Simulation summary

La2Pd4Sn3Ge (P-4m2) was studied in r²SCAN, where its n(Ge 4p) per atom summed over filled states equals 2.8 and its Ge 4p-band center vs. EF (occupied states) equals -3.00 eV. Within r²SCAN, ZrRhPtZn (I4̄m2, no. 119) is found to have a n(Zr 4d) per atom summed over filled states of 3.1, a Zr 4d-band center vs. EF (occupied states) of -3.16 eV, a n(Rh 4d) per atom summed over filled states of 8.5, a Rh 4d-band center vs. EF (occupied states) of -2.63 eV, a n(Pt 5d) per atom summed over filled states of 9.0 and a Pt 5d-band center vs. EF (occupied states) of -3.96 eV.